First-principles data

1. amorphous HfAl2O5, reaction Al-O + H2 → Al-H + H-O of one molecule with one Al-O bond, at one 1.79 Å bond picked as typical, with the attacked Al bonded to 4 O, and the leaving O to 1 Al and 2 Hf at angles of 120° and 128° to the bond: r²SCAN+rVV10 (remark: a learned potential made the glass; other bonds change too; the attacked bond doesn't fully break) ΔE_ZPE at the TS (vs. free gas + empty glass) 0.13 eV, ZPE correction to ΔE_rxn (relative to the separated gas molecule and glass) 0.25 eV
2. Si(100)-(2×1) slab fully F-capped at the dimers, one F per dimer atom, etch step (*Si)SiF3 + Br(g) → *Si• + SiBrF3(g) (Br• breaking the last Si-Si back bond; once the site has reacted with 2 F2), cell area 1.18 nm²: r²SCAN+rVV10 (remark: without the halogen atom's spin-orbit coupling) zero-point contribution to the energy of the transition state above the separated reactants -0.01 eV, zero-point vibrational energy correction to the adsorption energy before reaction 0 eV, zero-point vibrational energy correction to the overall reaction energy, separated reactants to separated products 0.00 eV
3. GeSe2 glass, reaction Ge-Se + H2O → Ge-OH + H-Se of one molecule with one Ge-Se bond, one bond chosen as representative, 2.39 Å long, coordination 4 Se at the attacked Ge and 2 Ge at the leaving Se, angle at that Se 78°: r²SCAN+rVV10 (remark: a learned potential made the glass; the highest of 2 saddles) ΔE_ZPE at the TS (vs. free gas + empty glass) 0.05 eV
4. As2Se3 glass, reaction As-As + HCl → As-Cl + H-As of one molecule with one As-As bond, one 2.48 Å bond taken as representative, with the attacked As bonded to 2 Se and 1 As and the leaving As bonded to 2 Se and 1 As at angles of 97° and 102° to the bond: r²SCAN+rVV10 (remark: a learned potential made the glass; the attacked bond doesn't fully break) ΔE_ZPE at the TS (vs. free gas + empty glass) -0.06 eV, ZPE correction to ΔE_rxn (relative to the separated gas molecule and glass) 0.06 eV
5. θ-TaN(0001) with Ta as the outermost layer, clean, etch step CH3F(g) → CH3 (on 3 Ta) + F (on 3 Ta) (CH3F breaking its C-F bond), cell area 0.89 nm²: r²SCAN+rVV10 (remark: a structure isn't fully relaxed; its electronic state is in doubt; the surface is metastable, as it has a lower form) zero-point contribution to the energy of the transition state above the separated reactants -0.06 eV
6. SrTiO3 glass, reaction Ti-O + NH3 → Ti-NH2 + H-O of one molecule with one Ti-O bond, at one 1.77 Å bond of the attacked TiO5 unit, selected for low transition-state energy, the leaving O bound to 1 Ti and 3 Sr at 91°, 100° and 147° from the bond: r²SCAN+rVV10 (remark: a learned potential made the glass; other bonds change too; the attacked bond doesn't fully break) ΔE_ZPE at the TS (vs. free gas + empty glass) 0.01 eV, ZPE correction to ΔE_rxn (relative to the separated gas molecule and glass) 0.09 eV
7. LaAlO3 glass, reaction Al-O + H2O → Al-OH + H-O of one molecule with one Al-O bond, at one 1.76 Å bond picked for a low transition state and for a low product, with the attacked Al bonded to 4 O, and the leaving O to 2 Al and 1 La at angles of 95° and 121° to the bond: r²SCAN+rVV10 (remark: a learned potential made the glass; other bonds change too; the attacked bond doesn't fully break; the energy may include a settling of the glass) ΔE_ZPE at the TS (vs. free gas + empty glass) 0.00 eV, ZPE correction to ΔE_rxn (relative to the separated gas molecule and glass) 0.10 eV
8. Si4O5N2 glass, reaction Si-O + HBr → Si-Br + H-O of one molecule with one Si-O bond, at one 1.64 Å bond selected for low transition-state and product energies, attacked Si coordinated by 3 O and 1 N, leaving O by 2 Si, Si–O–Si angle 94°: r²SCAN+rVV10 (remark: a learned potential made the glass; rough, as the saddle's unstable mode wasn't resolved) ΔE_ZPE at the TS (vs. free gas + empty glass) 0.11 eV
9. HfSiO4 glass, reaction Si-O + CH3OH → Si-OCH3 + H-O of one molecule with one Si-O bond, Si–O scission at a site chosen as representative, 1.63 Å bond, target Si bound to 4 O, leaving-group O shared by 1 Si and 1 Hf with a bridging angle of 137°: r²SCAN+rVV10 (remark: a learned potential made the glass; other bonds change too; the highest of 2 saddles; the attacked bond doesn't fully break; a higher saddle may lie on the way) ΔE_ZPE at the TS (vs. free gas + empty glass) 0.13 eV
10. phosphosilicate glass with one P to eight Si (modelled as Si32P4O74), reaction P-O + H2S → P-SH + H-O of one molecule with one P-O bond, at one 1.58 Å bond picked as typical, with the attacked P bonded to 4 O, and the leaving O to 2 P at an angle of 132° to the bond: r²SCAN+rVV10 (remark: the glass is a bond-switching model; the highest of 2 saddles; a higher saddle may lie on the way) ΔE_ZPE at the TS (vs. free gas + empty glass) 0.02 eV
11. SiCO glass without hydrogen (carbon content 9 at.%, represented by Si42C10O64), reaction Si-O + CH3OH → Si-OCH3 + H-O of one molecule with one Si-O bond, site selected as typical, Si–O distance 1.67 Å, first shell of 3 O and 1 C for the attacked Si and 2 Si for the leaving O, Si–O–Si = 131°: r²SCAN+rVV10 (remark: the glass is a bond-switching model) ΔE_ZPE at the TS (vs. free gas + empty glass) 0.01 eV, ZPE correction to ΔE_rxn (relative to the separated gas molecule and glass) 0.16 eV
12. SnO2 glass, reaction Sn-O + NH3 → Sn-NH2 + H-O of one molecule with one Sn-O bond, for one 2.05 Å Sn–O bond chosen for its low-energy transition state, attacked Sn coordinated by 5 O, leaving O by 3 Sn, Sn–O–Sn angles 106° and 126° to that bond: r²SCAN+rVV10 (remark: a learned potential made the glass; other bonds change too; the attacked bond doesn't fully break) ΔE_ZPE at the TS (vs. free gas + empty glass) 0.04 eV, ZPE correction to ΔE_rxn (relative to the separated gas molecule and glass) 0.14 eV
13. clean GaP(110), etch step COF2(g) → COF (on 1 P) + F (on 1 Ga) (COF2 breaking its C-F bond), cell area 1.25 nm²: r²SCAN+rVV10 (remark: the saddle covers only a later part of the step) zero-point contribution to the energy of the transition state above the separated reactants -0.02 eV
14. α-cristobalite SiO2(101) with 4.9 NH2 per nm², etch step (*O)3Si(NH2) + HCl(g) → (*O)2SiCl(NH2) + *OH (HCl breaking the Si-O back bond), 1.63 nm² cell: r²SCAN+rVV10 (remark: the surface is metastable, as it has a lower form) zero-point energy difference, transition state minus isolated reactants 0.15 eV, zero-point energy difference, product minus isolated reactants 0.14 eV
15. (0001) surface of β-Si3N4 covered with 6.0 F/nm² and 6.0 NH/nm², etch step (*N)2SiF2 + Cl(g) → (*N)SiClF2 + *N• (Cl• breaking the Si-N back bond, from the Si side; once the site has reacted with 1 HF; the site also has a dative bond to *NH2), cell area 1.50 nm²: r²SCAN+rVV10 (remark: the saddle covers only a later part of the step; the saddle may be that of another motion; without the halogen atom's spin-orbit coupling) zero-point contribution to the energy of the transition state above the separated reactants -0.01 eV